When Mn6Ge2CN (space group P-4m2) is calculated with r2SCAN, the average Bader volume of Mn is 11.0 Å3, the average Bader volume of Ge is 20.8 Å3, the average Bader volume of C is 10.6 Å3 and the average Bader volume of N is 10.0 Å3.
When FeGa2S4 (space group I-42m) is calculated with r2SCAN, the average Bader volume of Fe is 13.2 Å3, the average Bader volume of Ga is 12.5 Å3 and the average Bader volume of S is 27.2 Å3.
We ran r2SCAN on In4CuIr (space group I4/mcm) and found that its average Bader volume of Ir is 22.2 Å3, its average Bader volume of Cu is 14.8 Å3 and its average Bader volume of In is 20.8 Å3.
We ran r²SCAN+rVV10 on La2Se2S (space group Ibam) and found that its average Bader volume of La is 22.1 Å3, its average Bader volume of Se is 36.6 Å3 and its average Bader volume of S is 27.5 Å3.
We ran r²SCAN+rVV10 on C3H18ClLaNO13P3 (space group Cc) and found that its average Bader volume of N is 8.4 Å3, its average Bader volume of H is 3.2 Å3, its average Bader volume of La is 17.8 Å3, its average Bader volume of C is 9.6 Å3, its average Bader volume of P is 3.4 Å3 and its average Bader volume of O is 17.1 Å3.
We ran r2SCAN on tau-Al3Ni20B6 and found that its average Bader volume of Ni is 11.0 Å3, its average Bader volume of Al is 5.6 Å3 and its average Bader volume of B is 7.1 Å3.
When Cu2NiO4 (space group Fdd2) is calculated with r²SCAN+U, the average Bader volume of Cu is 8.7 Å3, the average Bader volume of Ni is 9.1 Å3 and the average Bader volume of O is 11.3 Å3.
When TiNa2S3 (space group C2/m) is calculated with r2SCAN, the average Bader volume of Na is 8.9 Å3, the average Bader volume of Ti is 9.1 Å3 and the average Bader volume of S is 30.0 Å3.
We ran r2SCAN on Ga7Au12Ba2 (space group P-3) and found that its average Bader volume of Ba is 24.5 Å3, its average Bader volume of Au is 22.9 Å3 and its average Bader volume of Ga is 14.2 Å3.
When VTiH4 (space group P4/mmm) is calculated with r2SCAN, the average Bader volume of Ti is 9.6 Å3, the average Bader volume of V is 9.9 Å3 and the average Bader volume of H is 5.4 Å3.
We ran r2SCAN on barium orthotellurate (Ba3TeO6) (space group R-3) and found that its average Bader volume of Ba is 26.1 Å3, its average Bader volume of Te is 8.8 Å3 and its average Bader volume of O is 16.7 Å3.
We ran r2SCAN on ScCa2F7 (space group P21/c) and found that its average Bader volume of Ca is 11.3 Å3, its average Bader volume of Sc is 8.0 Å3 and its average Bader volume of F is 12.9 Å3.
When PuCs2O2Br4 (space group P21/c) is calculated with r²SCAN+U, the average Bader volume of Cs is 39.3 Å3, the average Bader volume of Pu is 16.5 Å3, the average Bader volume of O is 17.9 Å3 and the average Bader volume of Br is 42.4 Å3.
We ran r2SCAN on Sn8MnLa4 (space group Pmm2) and found that its average Bader volume of La is 24.5 Å3, its average Bader volume of Mn is 16.8 Å3 and its average Bader volume of Sn is 32.6 Å3.
We ran r2SCAN on Ru3WTa6 (space group P21/m) and found that its average Bader volume of Ta is 14.7 Å3, its average Bader volume of W is 18.7 Å3 and its average Bader volume of Ru is 18.7 Å3.
We ran r2SCAN on RuZrSi (space group P-62m) and found that its average Bader volume of Zr is 13.1 Å3, its average Bader volume of Ru is 18.6 Å3 and its average Bader volume of Si is 15.9 Å3.
We ran r²SCAN+rVV10 on CrNbTe5 (space group P21/m) and found that its average Bader volume of Cr is 12.1 Å3, its average Bader volume of Nb is 15.0 Å3 and its average Bader volume of Te is 33.2 Å3.
We ran r2SCAN on Al2Ni13 (space group P-1) and found that its average Bader volume of Ni is 11.7 Å3 and its average Bader volume of Al is 5.0 Å3.
When InPdSb (space group F-43m) is calculated with r2SCAN, the average Bader volume of Pd is 20.5 Å3, the average Bader volume of In is 20.4 Å3 and the average Bader volume of Sb is 26.9 Å3.
We ran r2SCAN on Ga7ZnLa2 (space group P-4m2) and found that its average Bader volume of La is 23.3 Å3, its average Bader volume of Zn is 17.5 Å3 and its average Bader volume of Ga is 19.6 Å3.
We ran r2SCAN on In4Pt4La3 (space group Immm) and found that its average Bader volume of La is 21.9 Å3, its average Bader volume of Pt is 27.6 Å3 and its average Bader volume of In is 20.2 Å3.
We ran r2SCAN on Ba2NiGa7 (space group P-4m2) and found that its average Bader volume of Ba is 25.7 Å3, its average Bader volume of Ni is 18.2 Å3 and its average Bader volume of Ga is 20.8 Å3.
When Sc5As2Se (space group Pnma) is calculated with r2SCAN, the average Bader volume of Sc is 13.1 Å3, the average Bader volume of As is 30.8 Å3 and the average Bader volume of Se is 28.5 Å3.
We ran r2SCAN on Mn5Co6Ga (space group Cmmm) and found that its average Bader volume of Mn is 10.4 Å3, its average Bader volume of Co is 12.2 Å3 and its average Bader volume of Ga is 11.8 Å3.